Simulation summary

Within PBEsol ΔSCF on r2SCAN+rVV10 geometries, an N atom (bonded to 2 C and Si, and to Si of the surface; one of 2 alike) of intact adsorbed SiH2(NMe2)2 on pristine p(2×2)-reconstructed Si(100) with buckled dimers (coverage 0.85 per nm²) (remark: its lab check passed, but had no case like this; partly dissociated, with a bond stretched by over 18%) is found to have a N 1s core-electron binding energy (CEBE) from the adsorbate-free substrate's vacuum level on a scale anchored to one measured line of 404.43 eV.